Calculated properties

LDA gives Mo3Cr (space group Pm-3n) an average volume per atom of 14 Å3/atom.
PBEsol+DMFT predicts that ordered W0.5Mo0.5 (space group P4_2/mmc) has a largest lasting magnetic moment of any d shell in the paramagnetic regime of 0.072 Bohr magnetons, a maximum instantaneous local moment of a d shell of 1.744 Bohr magnetons and a QP mass enhancement of 1.055.
LDA gives VZn7 (space group Fm-3m) an average volume per atom of 13 Å3/atom.
GGA-PBEsol gives Zr4RuAlN2 (space group P-6m2) an electronic density of states near the Fermi level (within about 0.2 eV) of 0.478 states/eV per atom, a G_H of 94.17 GPa, a Young's modulus E in the Hill approximation of 239.4 GPa, an elastic constant C11 of 317.1 GPa, an elastic constant C12 of 95.76 GPa and an elastic constant C13 of 107.7 GPa.